First-principles data

We ran LAK + Landauer transport on Cu replacing Si at a (111) twin boundary in NiSi (MnP-type) (solute coverage 0.88 atoms/nm²) (remark: the same calculation in r2SCAN missed its lab check on pure metals' clean boundaries; the solute hardly binds there; the solute's site lies off the boundary plane; may not be converged) and found that its solute-induced increase in specific grain boundary resistance is 0.050 fΩ m², its specific resistance is 1.67 fΩ m², its mean electron reflection probability is 50.4 % and its G/A (Landauer) is 0.3012 ×10¹⁵ S/m². We ran DFT (PBEsol) on the band of the rock of CH3 bonded to Si (the 3rd highest in wavenumber of 3 such; one mode per cell) at the reacting site after the step O-H* + SiMe3(NMe2) → O-SiMe3* + HNMe2 on OH-terminated Si(111) (one OH per surface Si atom) (simulation cell of 1.2 nm²) (remark: not checked against measurements; an idealized termination; the product may have lower forms) and found that its absolute IR intensity A per cell (E-field perpendicular to the surface) is 0.0 km/mol. We ran RPBE//r2SCAN+rVV10 on the reaction OH(surface) + HBr(g) → Br(surface) + H2O(g) on rutile SnO2(110) after hydroxylation to 4.7 terminal and 4.7 bridging OH per nm² and Br exchange of 7.0 OH per nm² (cell area 1.29 nm²) (remark: not checked against measurements; sensitive to the slab's thickness) and found that its cumulative average reaction energy up to this coverage, starting from zero is 0.01 eV and its interval-averaged reaction energy (coverage from 4.7/nm² to the current coverage) is 0.32 eV. When the gas-phase dissociative electron attachment e⁻ + Te(NEt2)(OH) → Te(OH)⁻ + NEt2 is calculated with r2SCAN-D4//ωB97X-D3(BJ) (remark: not checked against measurements), the thermodynamic energy threshold E_thr at 0 K is 0.03 eV. When a Cl atom (in Cl3Si; bonded to Si, and to Cu of the surface) of reacted SiCl4 (split into Cl3Si (on Cu and O) and Cl (on Cu)) on clean Cu2O(111) (adsorbate coverage of 0.81 per nm²) is calculated with HSE06 ΔSCF on r2SCAN+rVV10 geometries (remark: not checked against measurements; another termination may be more stable; the surface is metastable, as it has a lower form; includes a rearrangement of the slab; other products may be lower; less sure, as electrons probably drifted into a level that the hole pulls down), the Cl 2p3/2 core-electron binding energy shift (ΔCEBE) relative to Cl bound to Si in an isolated SiCl4 molecule is -0.77 eV. We ran hybrid DFT (HSE06) on a defect pair of cadmium incorporated on the gallium sublattice and zinc incorporated on the gallium sublattice in zinc-blende gallium phosphide (charge -1, spin 1/2, about Cs symmetry, nucleus: Ga with 4 P at 2.31 to 2.37 Å, 2.31 Å from the atom with the most spin, mean of 2 alike) (remark: the isotropic part lacks core polarization) and found that its principal value of A(⁶⁹Ga) closest to zero is -44.5 MHz, its intermediate-magnitude principal value of the ⁶⁹Ga hyperfine tensor is -44.7 MHz and its largest-magnitude principal value of the ⁶⁹Ga hyperfine tensor is -47.7 MHz. We ran r2SCAN+rVV10 on a C atom (bonded to 3 H and C; one of 8 alike) of intact adsorbed Hf(OiPr)4 on amorphous Al2O3 with 7.2 OH per nm² (coverage 0.45 per nm²) (remark: one small patch, and a learned potential made the glass; the surface is metastable, as it has a lower form) and found that its C-H bond distance is 1.09 Å, its internuclear distance of the carbon-carbon bond is 1.52 Å and its Δz above the uppermost heavy atom of the adsorbate-free surface is 1.0 Å. We ran ωB97M-V//ωB97X-D3(BJ) on the abstraction reaction Al(C2H5)3 + F → Al(CH3CH)(C2H5)2 + HF in the gas phase (remark: this method missed its lab check on activation energies; the saddle lies below the separated products) and found that its activation enthalpy ΔH‡ at 298 K for the doublet pathway from isolated reactants is -200.3 kJ mol⁻¹. We ran hybrid DFT (HSE06) on bromine incorporated on the nitrogen sublattice in hexagonal indium nitride and found that its shortest Br–In separation, defect charge +2 is 2.63 Å and its Br off-site displacement, q = +2 is 0.13 Å. When calcium incorporated on the aluminum sublattice in nickel monoaluminide in Pm-3m (element-rich limits at μi = μi(pure element) or where a vacancy formation energy reaches zero, other compounds neglected) is calculated with DFT (r2SCAN) (remark: not checked against measurements), the defect formation energy of dissolved Ca, Ni-rich chemical potentials, bulk Ca reference is 1.61 eV and the defect formation energy of dissolved Ca, Al-rich chemical potentials, bulk Ca reference is 2.66 eV. We ran r2SCAN on r2SCAN+rVV10 geometries on one H2O molecule in a-MgSiO3 (at the bottleneck of one simulation cell, centered 1.51 Å from the nearest atom of the unperturbed glass, shortest guest–host contact H···O 1.69 Å) (remark: not checked against measurements; a learned potential made the glass; for the intact gas, which may also react with the glass; the gas reacts beyond the saddle; one of the path's saddles is unconfirmed, so the barrier may be too low; a lower path may be missing; the top is approximate, as no saddle converged) and found that its ETS − E_gas for permeation (TS: highest point of the easiest path through the glass, gas: free-gas reference state) is 1.77 eV and its overall diffusion barrier along the optimal minimum-energy path (MEP) through the glass, referenced to the lowest-energy site is 3.10 eV. When an In atom (bonded to 6 O; to 5 O without the defect; 2.77 Å from the defect) at interstitial H (charge -1; as a hydroxyl; nearest metals Zn at 2.6 Å, In at 2.6 Å, In at 2.7 Å, In at 2.8 Å and In at 2.8 Å) in amorphous In-Zn-O with In:Zn = 5:1 is calculated with DFT (r2SCAN) (remark: not checked against measurements; a learned potential made the glass; it may ionize in a larger cell; metals trap two of the electrons, and in HSE06 such forms are almost never as stable as charge +1; includes a lasting rearrangement of the glass; without the cell's charged background, about 0.2 eV higher per unit of positive charge; with the core hole its sign may differ), the initial-state In 1s core-level binding energy shift relative to the In average in the defect-free film is -0.18 eV and the change in the atom's initial-state In 1s binding energy on introducing the defect is -0.15 eV. When gaseous InCl2(hfac) (name: dichloro(hexafluoroacetylacetonato)indium) is calculated with binary-encounter-Bethe (BEB) theory on Hartree-Fock orbitals with an ωB97M-V threshold (remark: not checked against measurements), the total ionization cross section at an incident electron energy of 100 eV is 23.0 Å², the total ionization cross section at an incident electron energy of 200 eV is 20.4 Å², the total ionization cross section at an incident electron energy of 500 eV is 13.1 Å² and the total ionization cross section at an incident electron energy of 1000 eV is 8.29 Å². When the third transition state in the aqueous cleavage of the Si-O bond of SiF3-OSi(OH)3 (a cluster model of SiO2) by water (1 further explicit water, in pure water, associative path; at this point: H transfer) is calculated with B3LYP-D4/C-PCM (remark: the vibrations don't confirm a saddle), the Si–O distance to the leaving group is 1.794 Å. We ran r2SCAN with a full core hole on an O atom (neighbours Ga at 1.85 Å (which has 4 O), Ga at 1.96 Å (5 O), In at 2.13 Å (5 O)) in amorphous In-Ga-O with In:Ga = 1:5 (defect-free, melt-quenched sample 2, broadened by 1 eV, energy scale aligned to the experimental peak of ZnO) (remark: not checked against measurements; a learned potential made the glass) and found that its O K-edge XANES peak height (absolute cross section, peak 1 of 3) is 1.39 Mb, its σ_abs at O K-edge peak 2 of 3 is 0.67 Mb and its absolute height of the 3rd of 3 oxygen K-edge absorption peaks is 0.75 Mb. When an antiparallel bilayer of CdI2-type ZnI2 in AbC CbA stacking (sites lettered from the bottom, anions in capitals) is calculated with rev-vdW-DF2 (remark: not checked against measurements; sensitive to the choice of valence shells), the E − E(AbC AcB) is 71.90 meV per unit cell and the interlayer distance between facing atomic planes is 4.165 Å. When a Zn atom (bonded to 4 O; to 5 O without the defect; 3.92 Å from the defect) at an O vacancy (charge +2; the missing O was bonded to 1 In, 1 Ga and 1 Zn; nearest metals Zn at 1.9 Å, In at 2.2 Å, Zn at 2.5 Å, Ga at 3.1 Å and Zn at 3.4 Å) in amorphous InGaZnO4 (cooled at 270 K/ps) is calculated with LAK on r2SCAN geometries (remark: such values missed their lab check; a learned potential made the glass; includes a lasting rearrangement of the glass), the ⁶⁷Zn quadrupolar coupling constant C_Q is 27.5 MHz. We ran rev-vdW-DF2//r2SCAN+rVV10 on the etch step *RuI + *I → RuI2(g) (the Ru is an adatom, and takes I from the terrace) on Ru(0001) with 1.0 I/nm² on the terrace (cell area 1.01 nm²) (remark: not checked against measurements; its electronic state is in doubt; the open-shell product is less sure) and found that its desorption energy (E_des) of the gas-phase product is 6.24 eV. When Au2Ca in Imma (J ∥ [100] on (010), single crystal, Fuchs-Sondheimer-type diffuse surfaces with p = 0) is calculated with r2SCAN + a Boltzmann size-effect model (remark: not checked against measurements; its bulk resistivity comes from a calculation that missed its lab check), the 295 K resistivity of a 5 nm-thick film is 17.0 μΩ·cm, the 295 K resistivity of a 10 nm-thick film is 13.4 μΩ·cm and the 295 K resistivity of a 20 nm-thick film is 11.5 μΩ·cm. When N substituting for O near the a-Al2O3/a-InGaZnO4 interface (z = 6.6 Å into amorphous InGaZnO4, with z = 0 at interface 2) is calculated with TASK (remark: one site in one model; a metastable level in HSE06; the glass itself may hold the carrier; includes a wider rearrangement of the stack; the same calculation in HSE06 missed its lab check), the (0/-1) charge transition level above the a-InGaZnO4 VBM is 0.52 eV. When a boron vacancy defect in boron nitride in F-43m (total magnetic moment 3 μB for q = 0 and 2 μB for q = -1) is calculated with HISS (remark: such values missed their lab check), the vertical emission energy for radiative capture of an electron by the defect in charge state 0 is 3.38 eV, the vertical excitation energy from the defect level to the CBM, initial charge state -1 is 4.59 eV, the vertical PL energy, valence band hole captured by the defect at q = -1 is 2.06 eV and the vertical photoionisation energy for hole release from charge state 0 is 3.27 eV. When a defect pair of indium incorporated on the gallium sublattice and a gallium vacancy defect in wurtzite gallium nitride in P6_3mc (total magnetic moment 2 μB for q = +1 and 3 μB for q = 0) is calculated with hybrid DFT (HSE06) (remark: the same atoms are lower as another defect; may be a broken-symmetry spin state; the spin is unsure; such values missed their lab check), the E(q = +1, Req of q = 0) − E(q = +1, Req of q = +1) is 0.47 eV, the Huang–Rhys factor S for relaxation in charge state +1 from the geometry of charge state 0 is 13, the effective phonon energy at charge +1, +1/0 configuration coordinate is 28 meV, the E(q = 0, Req of q = +1) − E(q = 0, Req of q = 0) is 0.36 eV, the Huang–Rhys factor S for relaxation in charge state 0 from the geometry of charge state +1 is 11 and the effective phonon energy at charge 0, +1/0 configuration coordinate is 24 meV. When a Zn atom (bonded to 4 O; 3.30 Å from the defect) at interstitial H (charge -1; as H on metal; nearest metals Ga at 1.6 Å, In at 2.6 Å, Ga at 2.7 Å, Zn at 2.7 Å and Ga at 2.8 Å) in amorphous In-Ga-Zn-O (In:Ga:Zn = 2:1:1) is calculated with LAK on r2SCAN geometries (remark: such values missed their lab check; a learned potential made the glass; usually not the lowest form at this charge), the ⁶⁷Zn quadrupolar coupling constant C_Q is 14.6 MHz. When carbon incorporated on the oxygen sublattice in A-type lanthanum oxide (charge 0, spin 1, on the O site with 6 La at a mean 2.73 Å, about C2h symmetry, nucleus: C with 6 La at 2.79 to 2.80 Å and 6 O at 3.13 to 3.20 Å, part of the defect and with the most spin) is calculated with hybrid DFT (HSE06), the ¹³C hyperfine A-tensor eigenvalue closest to zero is 40.0 MHz, the middle principal component of the carbon-13 HFC tensor (ordered by magnitude) is 43.0 MHz, the largest-magnitude principal value of the ¹³C hyperfine tensor is -50.9 MHz and the core polarisation term of the ¹³C isotropic HFCC is -73.7 MHz.